Computed values

At the r2SCAN level, Sc2Zn16Sn [R3m, rhombohedral] shows a heat of formation of -0.18 eV/atom.

At the r2SCAN level, Sr2MnRh4As3 [P-4m2, tetragonal] shows a magnetization M of 0.00 μ_B/atom.

According to r2SCAN, LiMnIrH6 [F-43m, cubic] has a largest sphere-integrated spin magnetic moment of 4.25 μ_B.

According to r2SCAN, Hf5Sn3Ge [P6_3/mcm, hexagonal] has a Hf 5d orbital occupancy per atom of 3.2, a centroid of the occupied Hf 5d PDOS (EF = 0) of -2.11 eV, a Sn 5s orbital occupancy per atom of 1.3, a centroid of the occupied Sn 5s PDOS (EF = 0) of -8.06 eV, a Sn 5p orbital occupancy per atom of 2.9 and a centroid of the occupied Sn 5p PDOS (EF = 0) of -3.01 eV.

At the r2SCAN level, YScCTe [P-3m1] shows a product of resistivity and electron mean free path along the least favourable axis of 313 ×10⁻¹⁶ Ω m².

According to r2SCAN, Sc5Mn [C2/m] has an average manganese spin moment with its induced spin polarisation included of 2.3 μ_B.

According to r2SCAN, Mg2In3Ga4 [C2/c, monoclinic] has a V/N of 21.4 Å3/atom.

According to HSE06, Li2CoI4 [I-42m, tetragonal] has a magnitude of the largest Co magnetic moment within atomic spheres of 2.62 μ_B.